Simulation summary

- tetragonal Al2Cu (space group I4/mcm, No. 140), random substitution of copper by palladium, 2.9 defects per 100 lattice sites, i.e. 9% of the Cu sublattice, static lattice, directionally averaged: PBEsol + Kubo-Greenwood (remark: the extrapolation to zero broadening is over 20% unsure; may be somewhat high, as the method gives the perfect crystal a resistivity too) residual resistivity 3.7 μΩ cm, residual resistivity per defect concentration 1.3 μΩ cm per % of sites
- Cu (space group Fm-3m), randomly placed Zn atoms on Cu sites, 12.0 per 100 lattice sites, atoms at rest, averaged over directions: PBEsol + Kubo-Greenwood residual resistivity 1.9 μΩ cm, residual resistivity per defect concentration 0.16 μΩ cm per % of sites
- TaC (space group Fm-3m), randomly placed Cu atoms on Ta sites, 12.0 per 100 lattice sites, or 24% of the Ta sites, atoms at rest, averaged over directions: r2SCAN + Kubo-Greenwood on PBEsol geometries (remark: not fully relaxed) residual resistivity 137 μΩ cm, residual resistivity per defect concentration 11 μΩ cm per % of sites
- Al3V (amorphous), melt-quenched, ferromagnetic initial moments, static lattice, two-current model: LDA + Kubo-Greenwood on PBEsol geometries (remark: the same calculation in PBEsol missed its lab check on glasses; spin mixing could raise it; a learned potential made the glass) residual resistivity 167 μΩ cm
- cubic W (space group Im-3m, No. 229), random substitution of tungsten by titanium, defect-to-lattice-site ratio 6.0:100, frozen ions, orientationally averaged: LDA + Kubo-Greenwood on PBEsol geometries (remark: the extrapolation to zero broadening is over 20% unsure; spin-orbit coupling, which is left out, would probably raise it) residual resistivity 6.0 μΩ cm, residual resistivity per defect concentration 1.0 μΩ cm per % of sites
- cubic Al (space group Fm-3m, No. 225), random substitution of aluminum by germanium, defect-to-lattice-site ratio 12.0:100, frozen ions, orientationally averaged: LDA + Kubo-Greenwood on PBEsol geometries residual resistivity 6.3 μΩ cm, residual resistivity per defect concentration 0.52 μΩ cm per % of sites
- cubic Rh (space group Fm-3m, No. 225), random substitution of rhodium by zinc, defect-to-lattice-site ratio 2.9:100, frozen ions, orientationally averaged: r2SCAN + Kubo-Greenwood on PBEsol geometries residual resistivity 8.9 μΩ cm, residual resistivity per defect concentration 3.1 μΩ cm per % of sites
- orthorhombic TiSi2 (space group Fddd, No. 70), random substitution of silicon by sulfur, 2.9 defects per 100 lattice sites, i.e. 4% of the Si sublattice, static lattice, directionally averaged: LDA + Kubo-Greenwood on PBEsol geometries (remark: the extrapolation to zero broadening is over 20% unsure) residual resistivity 15.6 μΩ cm, residual resistivity per defect concentration 5.5 μΩ cm per % of sites